HSE06 predicts that regular hafnium-oxygen bond near the interface of amorphous HfO$_{2}$ on amorphous In$_{3}$GaZn$_{2}$O$_{8}$ (0.8 Å into the amorphous HfO2 from interface 1, total charge 0, reaction: Hf-O + H2 → Hf-H + H-O) (remark: one path at one site in one model; not checked against measurements) has a forward reaction barrier of 0.52 eV, a reverse barrier of 0.48 eV and a reaction energy ΔE$_{r}$ (E$_{FS}$ − E$_{IS}$) of 0.04 eV.